First-principles data

We ran PBEsol on HfWC in P3m1 and found that its K0 is 251 GPa.
When Mg2ZrSiO6 in #146 is calculated with SevenNet-0 (machine-learned potential), the K0 is 143 GPa.
When BaCaNb2O6 in #123 is calculated with MACE-MPA-0 (machine-learned potential), the K0 is 170 GPa.
When TiWMoAl in #216 is calculated with PBE, the K0 is 193 GPa.
We ran PET-OMat-S+D3(BJ) (machine-learned potential) on Zn2SSe in P-4m2 and found that its K0 is 69 GPa.
We ran PBE on Cd2ZnS3 in #119 and found that its K0 is 58 GPa.
When FeMoPBi in #156 is calculated with MACE-MPA-0 (machine-learned potential), the K0 is 107 GPa.
We ran MACE-MPA-0 (machine-learned potential) on In2GaAlAs4 in #111 and found that its K0 is 59 GPa.
We ran PBE on AlN in Fm-3m and found that its K0 is 253 GPa. In experiments on AlN (Fm-3m), the bulk modulus is 221 GPa (rock-salt, high-pressure phase, zero-pressure value, energy-dispersive XRD).
We ran EAM (force field) on Zr2PtAg in #123 (remark: doubtful: it relaxed to a cell whose proportions differ from the given one's by over 8%) and found that its K0 is 129 GPa.
We ran SevenNet-0 (machine-learned potential) on CrPt2CoO4 in #12 (remark: doubtful: it relaxed to a cell whose proportions differ from the given one's by over 8%) and found that its K0 is 160 GPa.
We ran MACE-MPA-0 (machine-learned potential) on In3Al3N2P4 in #156 and found that its K0 is 84 GPa.
When WNbC2 in P4/mmm (on the lattice of TaNbC2) is calculated with PET-OMat-S (machine-learned potential), the K0 is 267 GPa.
When GaVO4 in #65 is calculated with PET-MAD-S 1.6 (machine-learned potential), the K0 is 205 GPa.
We ran PBEsol on NaSrIn3P4 in #215 and found that its K0 is 49 GPa.
When β-Sn3N4 is calculated with PBE, the K0 is 107 GPa. When Sn3N4 (γ, spinel, Fd-3m) is measured, the bulk modulus is 149 GPa (equation of state).